Simulation summary

When TiSiC2 (space group P3m1, no. 156) is calculated with r2SCAN, the lattice parameter along the a axis is 3.237 Å, the length of lattice vector c is 5.143 Å, the calculated density is 3.557 g/cm3, the mean NN distance is 1.916 Å, the shortest C–X distance (X in the first shell) is 1.876 Å and the largest C–ligand distance in the first coordination shell is 2.115 Å.
When LiAg3TiSe3S (space group R3m, no. 160) is calculated with r2SCAN, the harmonic mean of the directional hole effective masses is 0.616 mₑ and the maximum zone-centre vibrational frequency of the computational cell is 351.0 1/cm.
When Nb2Ru3In (space group P4/mmm, no. 123) is calculated with HSE06, the ΔHf is -0.42 eV/atom.
We ran HSE06+D3(BJ) on In2Ga6Se7S (space group P3m1) and found that its average volume per atom is 24.4 Å^3/atom.
We ran BLYP on ordered Hf0.5Zr1.5P (space group I4mm, no. 107) and found that its density of states within about 0.2 eV of the Fermi energy is 0.605 states/eV per atom.
We ran SCAN on CaGeO (space group P4/nmm) and found that its density of states within about 0.2 eV of the Fermi energy is 0.202 states/eV per atom.
We ran HISS on V2CO (space group I41/amd, no. 141) and found that its calculated Eg is 0.00 eV.
We ran r2SCAN on Na2PbSe2O8 (space group R-3m) and found that its min. optical phonon freq. at Γ (imag. as negative) is -79.72 1/cm, its mean clamped-ion dielectric constant is 3.140, its long-wavelength index of refraction (isotropic average) is 1.772 and its birefringence n∥ − n⊥ relative to the optic axis is -0.113.
When WVGeSi3 (space group Cm, no. 8) is calculated with r2SCAN+SOC (remark: doubtful: it includes the strain energy of another functional's geometry), the ΔHf is -0.24 eV/atom.
When RbLi2F3 (space group I4/mmm) is calculated with LDA, the calculated Eg is 7.03 eV.
We ran MS2 on IrPdO4 (space group Cmmm, no. 65) (remark: doubtful: it includes the strain energy of another functional's geometry) and found that its ΔHf is -0.72 eV/atom.
When CoNiAgIr (space group Pmm2, no. 25) is calculated with r2SCAN (remark: without LO-TO splitting), the highest optical phonon frequency at Γ is 244 1/cm.
We ran r2SCAN+D4 on Cs2SeI4 (space group I4/mmm) (+3% biaxial strain in the (001) plane) and found that its average volume per atom is 53.1 Å^3/atom.
When Sr3SnSe4 (space group Pm-3m, no. 221) is calculated with PBEsol, the vt (polycrystal) is 2.333 km s⁻¹ and the θD^el is 251.1 K.
We ran HSE06 on Al7As2Sb5 (space group R3m) and found that its calculated lowest direct band-gap energy E_dir is 1.065 eV.
When γ-caesium lead triiodide (+1% (001) biaxial strain, out-of-plane dimension fixed) is calculated with r2SCAN, the calculated Eg is 2.87 eV.